Computed values

## α-quartz silicon(IV) oxide (space group P3$_{2}$21, #154), defect pair of an interstitial hydrogen atom and the silicon vacancy ($\mathrm{H_{i}}$–$\mathrm{V_{Si}}$), total magnetization (μB): 1 for q = -2, 0 for q = -3, metastable minimum for q = -3
DFT-HSE06 results
remark: one charge is never the lowest (negative U); an unsure charge correction; such values missed their lab check
relaxation energy (charge -2, from the geometry of charge -3): 1.37 eV
relaxation energy (charge -3, from the geometry of charge -2): 2.59 eV

## monoclinic hafnium(IV) oxide, interstitial tungsten atom ($\mathrm{W_{i}}$), total magnetic moment 1 μB for q = +3 and 0 μB for q = +2
DFT-r2SCAN results
remark: such values missed their lab check
relaxation energy (charge +3, from the geometry of charge +2): 0.83 eV
Huang Rhys factor (charge +3, from the geometry of charge +2): 24
effective phonon energy (charge +3, along the +3/+2 configuration coordinate): 27 meV
relaxation energy (charge +2, from the geometry of charge +3): 0.79 eV
Huang Rhys factor (charge +2, from the geometry of charge +3): 23
effective phonon energy (charge +2, along the +3/+2 configuration coordinate): 26 meV

## cubic yttrium sesquioxide, titanium substitutional on yttrium ($\mathrm{Ti_{Y}}$), Y sublattice position coordinated by 6 O atoms, mean separation 2.28 Å, total spin magnetization 1 μB (charge state 0), 2 μB (charge state -1)
HISS results
remark: a lower electronic state was found; such values missed their lab check
relaxation energy (charge 0, from the geometry of charge -1): 1.42 eV
Huang Rhys factor (charge 0, from the geometry of charge -1): 24
effective phonon energy (charge 0, along the 0/-1 configuration coordinate): 58 meV
relaxation energy (charge -1, from the geometry of charge 0): 1.32 eV
Huang Rhys factor (charge -1, from the geometry of charge 0): 25
effective phonon energy (charge -1, along the 0/-1 configuration coordinate): 50 meV

## aluminium nitride, platinum substitutional on aluminum ($\mathrm{Pt_{Al}}$), total magnetic moment 3 μB for q = 0 and 2 μB for q = -1
DD-r²SCAN results
remark: such values missed their lab check
relaxation energy (charge 0, from the geometry of charge -1): 0.64 eV
Huang Rhys factor (charge 0, from the geometry of charge -1): 16
effective phonon energy (charge 0, along the 0/-1 configuration coordinate): 30 meV
relaxation energy (charge -1, from the geometry of charge 0): 0.63 eV
Huang Rhys factor (charge -1, from the geometry of charge 0): 16
effective phonon energy (charge -1, along the 0/-1 configuration coordinate): 30 meV

## MgO (space group Fm-3m), B on Mg's site, net spin 0 μB at charge +1 and 1 μB at charge 0
HISS results
remark: such values missed their lab check
relaxation energy (charge +1, from the geometry of charge 0): 2.17 eV
Huang Rhys factor (charge +1, from the geometry of charge 0): 26
effective phonon energy (charge +1, along the +1/0 configuration coordinate): 81 meV
effective phonon energy (charge 0, along the +1/0 configuration coordinate): 81 meV
emission width at 0 K (hole capture at charge 0): 0.95 eV

## β-trisilicon tetranitride, defect pair of an interstitial hydrogen atom and a titanium substitutional on silicon ($\mathrm{H_{i}}$–$\mathrm{Ti_{Si}}$), total magnetic moment 0 μB for q = -1 and 1 μB for q = -2
DFT-r2SCAN results
remark: such values missed their lab check
relaxation energy (charge -1, from the geometry of charge -2): 0.73 eV
Huang Rhys factor (charge -1, from the geometry of charge -2): 11
effective phonon energy (charge -1, along the -1/-2 configuration coordinate): 54 meV
relaxation energy (charge -2, from the geometry of charge -1): 0.72 eV
Huang Rhys factor (charge -2, from the geometry of charge -1): 11
effective phonon energy (charge -2, along the -1/-2 configuration coordinate): 52 meV

## indium gallium zinc oxide (space group P2/m, #10), defect pair of the zinc vacancy and a nitrogen substitutional on oxygen ($\mathrm{V_{Zn}}$–$\mathrm{N_{O}}$), cations ordered, before electron capture at the O site with 3 In + 1 Zn (2.12 Å mean bond length), after it at the O site with 2 Ga + 2 Zn (1.99 Å mean bond length), net moment 0 μB at charge +3 and 1 μB at charge +2
DFT-r2SCAN results
remark: it has rearranged away from the named sites; the same atoms are lower as another defect; such values missed their lab check
relaxation energy (charge +3, from the geometry of charge +2): 1.17 eV
Huang Rhys factor (charge +3, from the geometry of charge +2): 33
effective phonon energy (charge +3, along the +3/+2 configuration coordinate): 31 meV
effective phonon energy (charge +2, along the +3/+2 configuration coordinate): 35 meV

## 3C-carborundum, interstitial nitrogen atom ($\mathrm{N_{i}}$), total magnetic moment 1 μB for q = +2 and 0 μB for q = +1
DD-r²SCAN results
remark: the spin is unsure; a lower electronic state was found; such values missed their lab check
relaxation energy (charge +2, from the geometry of charge +1): 0.49 eV
Huang Rhys factor (charge +2, from the geometry of charge +1): 7.1
effective phonon energy (charge +2, along the +2/+1 configuration coordinate): 63 meV
relaxation energy (charge +1, from the geometry of charge +2): 0.54 eV
Huang Rhys factor (charge +1, from the geometry of charge +2): 7.3
effective phonon energy (charge +1, along the +2/+1 configuration coordinate): 68 meV